DFT results

With a calculation of effective masses (r²SCAN on HSE06's structure, without spin-orbit coupling), we obtain for MgGa4N4 [R3m] a hole mass in the lightest direction of 2.44 mₑ, a hole mass in the heaviest direction of 7.12 mₑ, a holes' distance to the next band at their edge of 2.67 eV, an electrons' least distance to the next band, among the states near their edge of 1.43 eV and a holes' least distance to the next band, among the states near their edge of 0.24 eV.
Calculations on CaGaSiN3 [Cc] with a calculation of effective masses (r²SCAN on HSE06's structure, without spin-orbit coupling) yield a hole mass in the lightest direction of 1.49 mₑ, a hole mass in the heaviest direction of 6.34 mₑ, a holes' distance to the next band at their edge of 0.18 eV, an electrons' least distance to the next band, among the states near their edge of 0.13 eV and a holes' least distance to the next band, among the states near their edge of 0.05 eV.
Calculations on KSi2N3 [Cc] with a calculation of effective masses (r²SCAN on HSE06's structure, without spin-orbit coupling) yield a hole mass in the lightest direction of 0.90 mₑ, a hole mass in the heaviest direction of 6.61 mₑ, a holes' distance to the next band at their edge of 0.13 eV, an electrons' least distance to the next band, among the states near their edge of 1.34 eV and a holes' least distance to the next band, among the states near their edge of 0.00 eV.
With a calculation of effective masses (r²SCAN on HSE06's structure, without spin-orbit coupling), we obtain for BaGa2O4 [Cm] a hole mass in the lightest direction of 1.08 mₑ, a hole mass in the heaviest direction of 25.02 mₑ, a holes' distance to the next band at their edge of 0.34 eV, an electrons' least distance to the next band, among the states near their edge of 2.77 eV, a holes' least distance to the next band, among the states near their edge of 0.09 eV and a distance from the electrons' edge to the other spin's of 0.00 eV.